Calculated properties

Q: What does PBEsol give for a (010) slab of Al$_{2}$Ru$_{3}$Ti (space group Cmmm, no. 65) (12.7-Å-thick slab)?
A: The surface formation energy is 2.45 J/m^2.

Task: estimate the r2SCAN-L result for the (010) surface of Pd2Sn (space group Pnma) (8.7 Å film) (remark: doubtful: it includes the strain energy of another functional's geometry).
Answer: surface formation energy 1.08 J/m^2

Q: What does LDA give for a (010) slab of Ge$_{2}$Sb$_{2}$SeTe$_{4}$ (space group Cm, no. 8) (8.9-Å-thick slab) (remark: doubtful: it includes the strain energy of another functional's geometry)?
A: The surface formation energy is 0.38 J/m^2.

Task: estimate the PBEsol result for a (010) slab of SnPb$_{3}$SSe$_{3}$ (space group Cm, no. 8) (6.4-Å-thick slab).
Answer: surface formation energy 0.49 J/m^2

Task: estimate the HSE06 result for the (10-10) surface of TiPdIn (space group P63/mmc) (4.0 Å film) (remark: doubtful: it includes the strain energy of another functional's geometry).
Answer: surface formation energy 1.62 J/m^2

Task: estimate the r2SCAN result for a (010) slab of AlGa$_{3}$Pt$_{2}$Sc$_{2}$ (space group Cm, no. 8) (10.5-Å-thick slab).
Answer: surface formation energy 1.68 J/m^2

Task: estimate the r2SCAN+SOC result for a (010) slab of SnAuScS$_{2}$Se (space group Cmcm, no. 63) (21.0-Å-thick slab) (remark: doubtful: it includes the strain energy of another functional's geometry).
Answer: surface formation energy 0.26 J/m^2

Q: What does MS0 give for a (110) slab of AgAuCaSr (space group F$\bar{4}$3m, no. 216) (10.5-Å-thick slab) (remark: doubtful: it includes the strain energy of another functional's geometry)?
A: The surface formation energy is 0.52 J/m^2.

Task: estimate the r2SCAN result for a (100) slab of CdTl$_{2}$GeS$_{4}$ (space group I$\bar{4}$2m, no. 121) (11.5-Å-thick slab).
Answer: surface formation energy 0.21 J/m^2

Task: estimate the optB88-vdW result for the (101) surface of La5YAg4 (space group P4/mmm) (11.0 Å film) (remark: doubtful: it includes the strain energy of another functional's geometry).
Answer: surface formation energy 1.08 J/m^2

Task: estimate the HISS result for a (110) slab of Au$_{4}$NiY$_{5}$ (space group P4/mmm, no. 123) (7.5-Å-thick slab) (remark: doubtful: it includes the strain energy of another functional's geometry).
Answer: surface formation energy 1.10 J/m^2

Q: What does HSE06 give for the (010) surface of Sr6Zn5Al (space group Cmmm) (16.2 Å film) (remark: doubtful: it includes the strain energy of another functional's geometry)?
A: The surface formation energy is 0.52 J/m^2.